We ran BEEF-vdW on Ta3MoC4 [R-3m] and found that its DOS near E<sub>F</sub> (about ±0.2 eV) is 0.378 states/eV per atom. When Ta<sub>5</sub>W<sub>4</sub>Mo [P4/mmm, no. 123] is calculated with r²SCAN, the DOS near E<sub>F</sub> (about ±0.2 eV) is 0.696 states/eV per atom. We ran LDA on HfTi2Ga4 [Immm] (at 8 GPa) and found that its DOS near E<sub>F</sub> (about ±0.2 eV) is 0.442 states/eV per atom. When GaSe [Fm-3m] is calculated with LDA, the DOS near E<sub>F</sub> (about ±0.2 eV) is 0.381 states/eV per atom and the Fermi velocity averaged over the Fermi surface is 10.67 10⁵ m/s.